Calculations on HfZr2NbSe8 (Pmm2) with DFT (LDA) (remark: doubtful) yield a density of electronic states g(E) within roughly 0.4 eV on either side of the Fermi level of 0.392 states/eV per atom.

With MACE-MPA-0 (machine-learned potential), we obtain for Au2SrSnO4 (P-3m1) a volume per atom of 17.7 A^3/atom.

Calculations on MoC2 (I4/mmm) with DFT-PBE yield a lowest optical phonon frequency at Γ (imaginary shown as negative) of -75.50 cm⁻¹.

With DFT-PBEsol, we obtain for a 2D sheet of ordered Cd0.25Mg0.75O (remark: doubtful) a VBM depth below vacuum of 4.93 eV.

With SevenNet-0 (machine-learned potential), we obtain for a 2D sheet of CdInAlTe4 a formation energy per atom of -0.37 eV/atom.

With DFT-PBE, we obtain for Ga2AlAs2P (I-4m2) (remark: doubtful) a low-frequency dielectric constant of 13.8.

Calculations on CuGaSSe (Pmm2) (biaxial ε∥ = -2%, (001) plane) with PET-OMAD-S+D3(BJ) (machine-learned potential) yield a volume per atom of 18.9 A^3/atom.

Calculations on WSiC2 (P6_3mc) with revPBE (remark: doubtful: it includes the strain energy of another functional's geometry) yield a formation energy per atom of 0.29 eV/atom.

With PET-MAD-S 1.6 (machine-learned potential), we obtain for ordered W0.5Mo0.5O3 (P4/nmm) a Hill-averaged shear modulus GH of 77.00 GPa, an E_Hill of 189.2 GPa, a C11 of 290.9 GPa, a C12 of 146.8 GPa, a C13 of 60.16 GPa and a C33 of 106.7 GPa.

Calculations on PbGeSi2O8 (C2) with DFT-PBE (remark: doubtful: it includes the strain energy of another functional's geometry) yield a formation energy per atom of -1.83 eV/atom.

With DFT-PBEsol, we obtain for LaYAl2O6 (P4/mmm) a lattice parameter a of 3.725 Å, a length of lattice vector c of 7.447 Å, a D_calc of 6.071 g/cm3, a mean nearest-neighbour (NN) spacing of 2.006 Å, a smallest first-neighbour distance of lanthanum of 2.634 Å and a d_max from La to its first coordination shell of 2.670 Å.

Calculations on Heusler MnRu2Si (Fm-3m) with DFT-PBEsol (remark: not the ground state; without LO-TO splitting) yield a maximum zone-center phonon frequency (no LO-TO splitting) of 308 cm⁻¹.

With PBE+U, we obtain for LiGd2RuO6 (P2_1/c) a formation energy per atom of -2.85 eV/atom.

With DFT-HSE06, we obtain for a 2D sheet of plumbous oxide (PbO) an electron affinity (EA) of 1.78 eV.

With PET-MAD-S 1.6 (machine-learned potential), we obtain for TaNbO5 (Pm) (+2% uniaxial strain along [100]) a strain energy per atom of 2.848 meV atom⁻¹ and a stress along the uniaxial loading direction (positive for tension) of 3.199 GPa.

Calculations on beta-trigermanium tetranitride with DFT-r2SCAN yield a calculated bandgap energy of 2.67 eV.